| Compound | Space group | Case | Method | Remark | Result |
|---|---|---|---|---|---|
| 4H-SiC | P63mc | B on Si's site next to P on C's site | r²SCAN | B_Si–P_C(+1) can rearrange into a lower defect; B_Si–P_C(0) can rearrange into a lower defect; at or just beyond a band edge in HSE06 | (+/0) thermodynamic transition level above the valence band edge -0.17 eV |
| Ga2Te5 | Cmc21 | I on Te's site, site 4a at 0 0.14 0.57 | r2SCAN+rVV10 with HSE06 band edges | - | (+/-) thermodynamic transition level above the valence band edge 1.04 eV; (+/-) thermodynamic transition level below the conduction band edge 0.20 eV |